Computed values

compound  space group  case  functional  remark  result
CuIrNiAl  Pmmm  -  PET-OMat-S (machine-learned potential)  -  arithmetic mean of the Voigt and Reuss shear moduli 69.68 GPa; isotropic Young's modulus in the Voigt–Reuss–Hill (VRH) scheme 186.7 GPa; VRH Poisson's ratio 0.340; polycrystalline P-wave velocity 5.059 km/s; speed of sound (shear waves, polycrystal) 2.492 km/s; Debye temperature from elastic constants 357.7 K
CrFeNi6  P4/mmm  -  PET-OMat-S (machine-learned potential)  -  bulk elastic modulus 165 GPa
SrCaPtCuAl4  C2  C2 order  r2SCAN  -  volumetric mass density 4.922 g/cc; mean nearest-neighbor separation 2.636 Å; a-axis length 12.50 Å; lattice constant b 11.06 Å; cell parameter along the c axis 8.343 Å; cell angle beta (conventional cell) 119.8 degrees
iron dibromide  C2/m  -  r2SCAN+rVV10  not the ground state  calculated band-gap energy 0.53 eV
Sr3Zr2O7  I4/mmm  -  PBEsol  -  E_f -3.27 eV/atom
Cs2InCl5  P4/mmm  ε_[100] = -1%, uniaxial  PBEsol  -  E(ε) − E(0) 0.215 meV per atom; uniaxial stress (tension positive) -0.201 GPa
Y2Mn2Ga2C  C2/m  -  PET-OMat-S (machine-learned potential)  -  E_f -0.47 eV/atom
KBaTa2O6  Fm-3m  -  LDA  -  atomic volume 12.8 Å^3/atom
D019 MoCo3  -  +0.5% biaxial strain parallel to (0001)  LDA  -  near-Fermi-level density of states (DOS, window half-width ≈ 0.2 eV) 1.045 states/eV per atom; spin polarization near the Fermi level 0.05 %; maximum local spin moment 0.028 Bohr magnetons
FeRhCo2  P4/mmm  -  TPSS  doubtful: it includes the strain energy of another functional's geometry  E_f 0.04 eV/atom
Cs2HgSe2  C2/m  -  AM05  -  harmonic average of the effective mass of holes over crystal directions 0.818 m_e
C16H11N3  P-1  under 1 GPa pressure  HSE06+D3  -  calculated lowest direct bandgap 2.527 eV